phonons alone in r2SCAN, at 300 K predicts that Ca3LaGa8 (space group P6/mmm) has an electron MFP at 300 K from r²SCAN of 7.1 nm.
phonons alone in r2SCAN, at 300 K gives Y3GaBr3 (space group Pm-3m) an electron MFP at 300 K from r²SCAN of 12.8 nm.
phonons alone in r2SCAN, at 300 K predicts that Y$_2$CdH$_2$ (space group I4/mmm) has an electron MFP at 300 K from r²SCAN of 7.7 nm.
phonons alone in r2SCAN, at 300 K gives YCu$_2$Be$_2$Al (space group Cmmm) an electron MFP at 300 K from r²SCAN of 8.3 nm.
phonons alone in r2SCAN, at 300 K gives NaCaHg$_2$ (space group Fm-3m) an electron MFP at 300 K from r²SCAN of 4.9 nm.
phonons alone in r2SCAN, at 300 K gives ThB$_6$ (space group Pm-3m) an electron MFP at 300 K from r²SCAN of 15.5 nm.
phonons alone in r2SCAN, at 300 K gives NbAl2B6 (space group P6/mmm) an electron MFP at 300 K from r²SCAN of 21.9 nm.